Calculated properties

rhombohedral lanthanum indium iron oxide La2InFeO6 (space group R-3) by hybrid DFT (HSE06) (remark: not the ground state) => lowest optical phonon frequency at Γ (imaginary shown as negative) 16.14 cm⁻¹
rhombohedral magnesium lutetium titanium oxide MgLu2TiO6 (space group R-3) by DFT (PBEsol) => lowest optical phonon frequency at Γ (imaginary shown as negative) 107.1 cm⁻¹, direction-averaged optical dielectric constant 4.854, directionally averaged long-wavelength refractive index 2.203, signed birefringence (n_ε − n_ω) 0.063
Li4OBr2 (space group I4/mmm) by DFT (PBEsol) => lowest optical phonon frequency at Γ (imaginary shown as negative) 87.74 cm⁻¹
tetragonal zirconium iridium nickel silicide ZrIrNiSi2 (space group I-4m2) by HISS => lowest optical phonon frequency at Γ (imaginary shown as negative) 142.8 cm⁻¹
InGa3As3Sb (space group Pm), on the lattice of InGa3P3Sb by DFT (r2SCAN) => lowest optical phonon frequency at Γ (imaginary shown as negative) 31.99 cm⁻¹
trigonal In5AlSb5As (space group P3m1) by DFT (r2SCAN) => lowest optical phonon frequency at Γ (imaginary shown as negative) 24.57 cm⁻¹, orientation-averaged phonon thermal conductivity at room temperature 11.23 W m-1 K-1, phonon thermal conductivity perpendicular to the c-axis at room temperature 12.36 W m-1 K-1, average κ_L at room temperature (isotopically pure) 11.30 W m-1 K-1
cubic titanium platinum nitride Ti3PtN (space group Pm-3m), constrained to the Cr3PtN lattice by MACE-MPA-0 (machine-learned potential) => lowest optical phonon frequency at Γ (imaginary shown as negative) 195.2 cm⁻¹
tetragonal intermetallic LiBaBi (space group P4/nmm) by SevenNet-l3i5 (machine-learned potential) => lowest optical phonon frequency at Γ (imaginary shown as negative) 45.51 cm⁻¹
GaAl5P5As (space group Cm), -2% biaxial strain in the (001) plane by DFT (r2SCAN) => lowest optical phonon frequency at Γ (imaginary shown as negative) 86.97 cm⁻¹, direction-averaged optical dielectric constant 7.786, directionally averaged long-wavelength refractive index 2.790
hexagonal intermetallic NbZn2 (space group P6/mmm) by MACE-MPA-0 (machine-learned potential) => lowest optical phonon frequency at Γ (imaginary shown as negative) 103.0 cm⁻¹
scheelite-type YVO4 by hybrid DFT (HSE06) => lowest optical phonon frequency at Γ (imaginary shown as negative) 150.3 cm⁻¹
rhombohedral GaAlPSb (space group R3m) by DFT (LDA) => lowest optical phonon frequency at Γ (imaginary shown as negative) 71.84 cm⁻¹
trigonal cadmium zinc selenide CdZn5Se6 (space group P3m1) by DFT (r2SCAN) => lowest optical phonon frequency at Γ (imaginary shown as negative) 27.92 cm⁻¹, direction-averaged optical dielectric constant 6.354, directionally averaged long-wavelength refractive index 2.521
Zn2NiSi (space group P63/mmc) by DFT (PBEsol) => lowest optical phonon frequency at Γ (imaginary shown as negative) 87.73 cm⁻¹, ρ_ph(300 K) in the ab plane 8.454 micro-ohm cm, phonon-induced electrical resistivity in the c direction at room temperature 28.03 micro-ohm cm, EPC constant λ 0.370, electron mean free path at room temperature 13.08 nm
monoclinic lanthanum sulfide La2S3 (space group C2/m) by DFT (r2SCAN) => lowest optical phonon frequency at Γ (imaginary shown as negative) 47.84 cm⁻¹, orientation-averaged phonon thermal conductivity at room temperature 1.944 W m-1 K-1, average κ_L at room temperature (isotopically pure) 1.946 W m-1 K-1 [lab value: La2S3 (γ, Th3P4-defect structure, I-43d): thermal conductivity 2.3 W/(m K)]
trigonal ordered Ga0.625In0.375P (space group P3m1) by DFT (r2SCAN) => lowest optical phonon frequency at Γ (imaginary shown as negative) 33.10 cm⁻¹